Within r²SCAN+rVV10 on rescaled rev-vdW-DF2 geometries, S/NiSi2(111) (Si-terminated surface) (most favorable site, 2.0 S atoms nm⁻²) (remark: the same calculation in rev-vdW-DF2 missed its lab check on pure metals) is found to have a sulfur chemisorption energy (gas reference: H2S minus H2, exothermic negative) of -0.96 eV. Within r²SCAN+rVV10, the reaction GaCl(g) → GaCl* (adsorption of a growth species) on clean GaAs(110) (1.35 nm² cell) (remark: not checked against measurements) is found to have a reaction energy for adsorption (negative if exothermic) of -1.12 eV.